DFT results

TaNb2As (space group I-4), (110) surface, 14.5 Å film | optB88-vdW | work function: 4.05 eV
Al9Cu2Pt4 (space group P-1), substitutional lithium on the copper site, 1-in-4 replacement | r²SCAN | lattice constant a: 4.215 Å | lattice constant b: 6.651 Å | lattice constant c: 8.828 Å | mean distance from the doped site to its 11 nearest neighbours: 2.657 Å | change in volume per atom: 0.591 %
F6GaRb3 (space group P-1) | r²SCAN | lattice constant a: 6.235 Å | lattice constant b: 6.243 Å | lattice constant c: 6.412 Å
CaSi3 (space group I4/mmm), substitutional titanium on the calcium site (17-fold site), 1-in-16 replacement | r²SCAN | density of states within about 0.4 eV of the Fermi level: 0.336 states/eV per atom
AuPdSn (space group I4mm), (1 1 0)-oriented surface, film thickness 15.0 Å | HSE12s (remark: doubtful: it includes the strain energy of another functional's geometry) | surface energy: 0.48 J/m²
Ga4P3Sb (space group Cm) | HSE | energy of formation: -0.40 eV per atom
Ag3Ba2S2Se2 (space group I4/mmm), (1 0 0)-oriented surface, film thickness 9.5 Å | GGA-PBEsol | surface energy: 0.43 J/m²
Ca2Pt7GaP3 (space group F222), S substituting for P (4-fold site), 1 in 12 | r²SCAN | substitution energy: 0.19 eV
Ba2HPPd (space group P2_1/m), (0 1 0)-oriented surface, film thickness 4.4 Å | HSE | ionization potential: 3.06 eV
fluorite-type CoSi2 (space group Fm-3m), Cd substituting for Si, 6.25% Cd | v2-sregTM | density of states within about 0.4 eV of the Fermi level: 0.432 states/eV per atom
AmOCl (space group P4/nmm), (100) surface, 3.9 Å film | HSEsol (remark: doubtful: the result may have an error that comes from the set-up or the analysis) | largest spin moment on one atom: 5.234 μB
AgInSe4Si (space group I-4), substitutional hafnium on the indium site, 1-in-5 replacement | TASK | largest spin moment on one atom: 0.645 μB